Computed values

With DFT (r2SCAN), we obtain for Ba2Au3In4Ga (space group P-4m2) ((100)-plane biaxial strain: -1%) a lattice constant c of 11.04 Å, a density of 8.876 g/cm³, a mean distance to the nearest neighbour of 2.926 Å, a shortest distance from In to its first shell of neighbours of 2.725 Å, a longest distance from In to its first shell of neighbours of 2.825 Å and a strain normal to the (100) plane of 0.949 %.
With DFT (r2SCAN), we obtain for CoPtNi2Si4 (space group Pm) (uniaxial [100] strain of +1%) a density of states within about 0.2 eV of the Fermi level of 0.255 states/eV per atom and a uniaxial stress, positive in tension of 1.838 GPa.